| formula | system | functional | remark | lowest-energy charge state throughout the 4H-SiC gap [e] |
|---|---|---|---|---|
| a C dangling bond (backed by three Si) with P in place of the C near the interface of SiO2 on the polar faces of 4H-SiC | 0.9 Å into the 4H-SiC from interface 2, the C face, (000-1), of 4H-SiC against SiO2 | DFT (r2SCAN) | one site in one model; shallow levels aren't counted | 0.00 |